When gamma-tellurium(IV) oxide (P212121) is calculated with r²SCAN, the mean Te on-site force constant is 409 N/m and the mean O on-site force constant is 206 N/m.
When BaCF2O3Zn (P63/m) is calculated with r²SCAN, the mean Ba on-site force constant is 81 N/m, the mean Zn on-site force constant is 182 N/m, the mean C on-site force constant is 921 N/m, the mean O on-site force constant is 412 N/m and the mean F on-site force constant is 72 N/m.
When Ag3LiO6Ru2 (C2/m) is calculated with r²SCAN, the mean Li on-site force constant is 49 N/m, the mean Ag on-site force constant is 128 N/m, the mean Ru on-site force constant is 437 N/m and the mean O on-site force constant is 207 N/m.
We ran r²SCAN on ZnInPS (R3m) and found that its mean Zn on-site force constant is 82 N/m, its mean In on-site force constant is 167 N/m, its mean P on-site force constant is 196 N/m and its mean S on-site force constant is 113 N/m.